First-principles data

At the PBEsol level, AlRhRu in Cmcm, No. 63 (on the lattice of RuCoAl) shows a lowest Γ-point phonon frequency excluding acoustic modes (imaginary reported as negative) of -111.2 cm-1.